Calculated properties

| compound | case | method | remark | trap depth E_c − E_t (+1/0) [eV] | trap depth E_c − E_t (0/-1) [eV] | trap level E_t − E_v (+1/0) [eV] | trap level E_t − E_v (0/-1) [eV] |
|---|---|---|---|---|---|---|---|
| nitrogen substituting for oxygen in amorphous InGaZnO₄ with a low density of 5.24 g/cm³ | mean over sites | r2SCAN meta-GGA | a learned potential made the glass; not checked against measurements, and a related check on crystals missed; a single hole may be bound too weakly | 1.22 | 0.50 | 0.17 | 0.89 |